Computed values

## AlCr3Nb2 in R-3m, no. 166, neutral Al_Cr defect, periodic cell with 24 atoms
r2SCAN meta-GGA results
average outward movement of the atoms coordinating the defect site: 0.067 Å
maximum change in position of a host atom: 0.099 Å

## SnGa2Sr5 in Fmmm, no. 69, neutral V_Sn defect, periodic cell with 32 atoms
r2SCAN meta-GGA results
average outward movement of the atoms coordinating the defect site: 0.087 Å
maximum change in position of a host atom: 0.164 Å

## Cr2Mo3N5 in P-6m2, no. 187, neutral V_N defect (next to 6 Cr), periodic cell with 40 atoms
r2SCAN meta-GGA results
average outward movement of the atoms coordinating the defect site: 0.038 Å
maximum change in position of a host atom: 0.174 Å

## Al3Co2 in I4/mmm, no. 139, neutral V_Co defect, periodic cell with 25 atoms
r2SCAN meta-GGA results
average outward movement of the atoms coordinating the defect site: -0.079 Å
maximum change in position of a host atom: 0.123 Å

## Zn3Mg5O8 in P2/m, no. 10, neutral V_O defect (site 2 of 4), periodic cell with 32 atoms
r2SCAN meta-GGA results
average outward movement of the atoms coordinating the defect site: -0.042 Å
maximum change in position of a host atom: 0.459 Å

## Pt5RuTi2 in Pbam, no. 55, neutral Ti_Ru defect, periodic cell with 32 atoms
r2SCAN meta-GGA results
average outward movement of the atoms coordinating the defect site: 0.025 Å
maximum change in position of a host atom: 0.167 Å

## AuZr4N3 in P63/mmc, no. 194, neutral V_Au defect, periodic cell with 48 atoms
r2SCAN meta-GGA results
average outward movement of the atoms coordinating the defect site: -0.011 Å
maximum change in position of a host atom: 0.055 Å

## IrSc6Sb2 in P31m, no. 157, neutral V_Sc defect (12-fold site), periodic cell with 27 atoms
r2SCAN meta-GGA results
average outward movement of the atoms coordinating the defect site: -0.082 Å
maximum change in position of a host atom: 0.387 Å

## Pb3Mg2S3Se2 in Cm, no. 8, neutral V_Pb defect (site 2 of 3), periodic cell with 30 atoms
r2SCAN meta-GGA results
average outward movement of the atoms coordinating the defect site: 0.071 Å
maximum change in position of a host atom: 0.127 Å

## Sn8InCu4Au3 in P3m1, no. 156, neutral V_Cu defect (site 2 of 4), periodic cell with 48 atoms
r2SCAN meta-GGA results
average outward movement of the atoms coordinating the defect site: -0.103 Å
maximum change in position of a host atom: 0.416 Å

## AlYSi in P31m, no. 157, neutral V_Si defect (next to 3 Al and 6 Y), periodic cell with 27 atoms
r2SCAN meta-GGA results
average outward movement of the atoms coordinating the defect site: -0.020 Å
maximum change in position of a host atom: 0.083 Å

## ScNi2Si in P63/mmc, neutral Ni-on-Si antisite, 32-atom cell
r2SCAN meta-GGA results
average outward movement of the atoms coordinating the defect site: 0.031 Å
maximum change in position of a host atom: 0.044 Å

## Al5PdY in P4/mmm, no. 123, neutral Pd_Al defect (12-fold site), periodic cell with 28 atoms
r2SCAN meta-GGA results
average outward movement of the atoms coordinating the defect site: -0.049 Å
maximum change in position of a host atom: 0.113 Å

## SnPt3S4Se4 in Cm, neutral Pt vacancy (next to 3 S and 3 Se), 36-atom cell
rVV10 results
remark: doubtful: the cell, or its vacuum, may be too small for this result
average outward movement of the atoms coordinating the defect site: 0.018 Å
maximum change in position of a host atom: 0.658 Å

## BaSn2O3 in Pca21, neutral Sn vacancy (site 2 of 2), 24-atom cell
DFT (PBEsol) results
average outward movement of the atoms coordinating the defect site: 0.310 Å
maximum change in position of a host atom: 0.844 Å

## Al3Ga4MgBa2 in P-4m2, no. 115, neutral Mg_Ba defect, periodic cell with 30 atoms
r2SCAN meta-GGA results
average outward movement of the atoms coordinating the defect site: -0.053 Å
maximum change in position of a host atom: 0.097 Å

## AlIn6As5Sb2 in P1, no. 1, neutral V_As defect (site 5 of 5), periodic cell with 28 atoms
r2SCAN meta-GGA results
average outward movement of the atoms coordinating the defect site: -0.228 Å
maximum change in position of a host atom: 0.804 Å

## Ni14FeSi in P4/mmm, no. 123, neutral V_Ni defect (site 5 of 5), periodic cell with 32 atoms
r2SCAN meta-GGA results
average outward movement of the atoms coordinating the defect site: -0.030 Å
maximum change in position of a host atom: 0.068 Å

## Pt2GeSi in Pmc21, no. 26, neutral V_Ge defect (site 1 of 2), periodic cell with 32 atoms
r2SCAN meta-GGA results
average outward movement of the atoms coordinating the defect site: -0.030 Å
maximum change in position of a host atom: 0.105 Å

## ZrIr2Pt in P4/mmm, neutral Pt vacancy, 32-atom cell
r2SCAN meta-GGA results
average outward movement of the atoms coordinating the defect site: -0.033 Å
maximum change in position of a host atom: 0.089 Å

## Al3In5P7As in R3m, no. 160, neutral As_P defect (site 2 of 7), periodic cell with 64 atoms
r2SCAN meta-GGA results
average outward movement of the atoms coordinating the defect site: 0.054 Å
maximum change in position of a host atom: 0.070 Å

## Ga4InAs4Sb in Cm, no. 8, neutral In_As defect (site 2 of 4), periodic cell with 30 atoms
r2SCAN meta-GGA results
average outward movement of the atoms coordinating the defect site: 0.108 Å
maximum change in position of a host atom: 0.168 Å

## Cu3P in P63cm, neutral Cu vacancy (site 3 of 4), 24-atom cell
r2SCAN meta-GGA results
average outward movement of the atoms coordinating the defect site: -0.074 Å
maximum change in position of a host atom: 0.444 Å

## Mo3Se3I in R-3, no. 148, neutral Se_I defect, periodic cell with 28 atoms
r2SCAN meta-GGA results
average outward movement of the atoms coordinating the defect site: -0.040 Å
maximum change in position of a host atom: 0.040 Å